Simulation summary

NbSiTe (#129) by r2SCAN → ΔEf -0.6 eV atom⁻¹
KMn2Cu2AsSe2 (#99) by r2SCAN → max. AM spin splitting 0.64 eV, mean altermagnetic spin-splitting energy ⟨ΔE⟩ 0.148 eV, energy by which the lowest altermagnetic ordering is favored over its best non-AM competitor 0.3 meV per magnetic atom